Simulation summary

amorphous form of InGaZnO$_{4}$, Ga atom (bonded to 4 O; 2.96 Å from the defect) at an O vacancy (charge +2; the missing O was bonded to 2 In and 1 Zn; nearest metals In at 2.2 Å, Ga at 2.4 Å, Zn at 2.7 Å, Ga at 3.0 Å and In at 3.0 Å)
functional: r2SCAN
remark: not checked against measurements; a learned potential made the glass; without the cell's charged background, about 0.2 eV higher per unit of positive charge; with the core hole its sign may differ
Ga 1s binding energy shift in the initial-state approximation, relative to the Ga mean in the pristine film: -0.10 eV
initial-state Ga 1s core-level binding energy shift relative to the same atom in the defect-free structure: -0.24 eV